Computed values

## ScZrCoSi2 [C2/m, monoclinic]
r²SCAN results
ΔE_f: -0.9 eV atom⁻¹

## Lu2AgAuTe4 [P21, monoclinic], gap: HSE06, wavelength: 589, thickness: 500
PBE with spin-orbit coupling, by independent particles and with the shift to HSE06's gap results
high-frequency dielectric constant in the independent-particle approximation with spin-orbit coupling: 10.52

## BaMo2O4 [P21/m, monoclinic], temperature: 1600
PET-OMat, by classical dynamics at 300 K results
linear expansion coefficient α at 300 K from uMLIP molecular dynamics: 11.1 10⁻⁶/K

## Na2TcF6 [P42/mnm, tetragonal]
r²SCAN results
crystal density: 3.41 g/cm³
E_hull (compound itself excluded from the hull): -94 meV per atom
atomization energy per atom: 4.32 eV atom⁻¹

## Gd2ZnGeO6 [P21/c, monoclinic]
r²SCAN results
largest atom-resolved magnetic moment: 6.86 μ_B
saturation magnetization: 0.00 T
FM stabilisation energy against the most favourable competing order: -2 meV per magnetic atom

## BaMg4Si3 [P4/mmm, tetragonal]
PBE results
total magnetic moment per atom: 0.0 μB per atom

## YBi2O4Cl [P4/mmm, tetragonal]
r²SCAN+rVV10 results
computed minimum direct band gap: 2.07 eV

## WRe2Ni2Os [P21/m, monoclinic]
r²SCAN results
mean atomic volume: 13 Å³/atom

## barium metatantalate (BaTa2O6) [Pbam, orthorhombic]
HSE06 results
computed energy gap: 4.5 eV
experiment: BaTa2O6 (orthorhombic): band gap = 4.1 eV

## Na2MnSnS4 [P2/m, monoclinic]
PBE results
crystal density: 3.51 g/cm³
E_hull (compound itself excluded from the hull): 30 meV per atom
atomization energy per atom: 3.45 eV atom⁻¹
density of states at the Fermi level: 0.27 per eV per atom

## Ni2MnReO6 [R3]
r²SCAN results
crystal density: 7.54 g/cm³
E_hull (compound itself excluded from the hull): 62 meV per atom
atomization energy per atom: 5.25 eV atom⁻¹

## Nb2SeI6 [C2/c]
r²SCAN+rVV10 results
mean atomic volume: 36 Å³/atom